First-principles data

Formula & Case & Method & Remark & Ga 2p3/2 BE (vs. E$_{vac}$ of the adsorbate-free surface, one-point calibration to experiment) [eV] \\
\hline
a-InGaZnO$_{4}$ with OH coverage of 6.9 nm⁻² & surface Ga atom (bonded to 4 O, and to N of the adsorbate; 1.0 Å below the adsorbate-free surface's top heavy atom) beside intact adsorbed SiH3(NMe2), 0.86 nm⁻² coverage & r2SCAN ΔSCF on r2SCAN+rVV10 geometries & its lab check passed, but had no case like this; one small patch, and a learned potential made the glass; the surface is metastable, as it has a lower form; partly dissociated, with a bond stretched by over 18%; its calibration, in a metal, may not carry over & 1121.92 \\